First-principles data

tetragonal Ti3Au5 (space group P4/mmm, #123) by r2SCAN → lattice constant a 3.428 Å, lattice parameter c 11.55 Å, mass per unit volume 13.80 g/cm^3, mean distance to the closest neighbouring atom 2.804 Å, shortest interatomic distance 2.797 Å
hexagonal Hf3RhCo2Al3 (space group P-62m, #189) by r²SCAN+rVV10 → electronic density of states near the Fermi level (within about 0.2 eV) 0.598 states/eV per atom